DFT results

single Rh adatom at an Sn-substituted A-type step of Rh(111), with every second edge atom replaced by Sn / GGA-PBEsol (remark: the same calculation in r2SCAN+rVV10 missed its lab check on barriers; the added element's arrangement is assumed) / Ehrlich-Schwoebel barrier by exchange (descent saddle less terrace saddle) 0.024 eV